K2CaF4 [Fd-3m] by r2SCAN+rVV10 -> formation enthalpy -3.4 eV atom⁻¹
WReSiB [Cmcm] by r2SCAN -> formation enthalpy -0.3 eV atom⁻¹
BaSnS2 [P21/m] by vdW-DF-cx -> formation enthalpy -1.3 eV atom⁻¹
ThN2H2 [P-3m1] by r2SCAN+rVV10 -> formation enthalpy -1.0 eV atom⁻¹
B19 AuCd [Pmma] by r2SCAN -> formation enthalpy -0.2 eV atom⁻¹ [observed: AuCd (phase not stated): formation enthalpy = -9.28 kcal/mol, or -0.201 eV/atom (298.15 K)]
DyNi2Ge2 [I4/mmm] by r2SCAN -> formation enthalpy -0.7 eV atom⁻¹
ordered AlAs0.75P0.25 [P3m1] by r2SCAN -> formation enthalpy -0.6 eV atom⁻¹
LaAl6 [Cmmm] by PBEsol -> formation enthalpy -0.2 eV atom⁻¹